Formula & Space group & Case & Theory & Remark & Isotropic ⁶⁷Zn hyperfine coupling a [MHz] & Axial ⁶⁷Zn hyperfine coupling b (A∥ = a + 2b) [MHz] \\
\hline
wurtzite ZnO & P63mc & silicon-silver pair (Si_Zn–Ag_Zn), charge +2, spin 1/2, about C1 symmetry, nucleus: Zn with 4 O at 1.96 to 2.02 Å, 2.95 Å from the atom with the most spin & r2SCAN on HSE06 geometries & the isotropic part lacks core polarization & -6.58 & -1.22 \\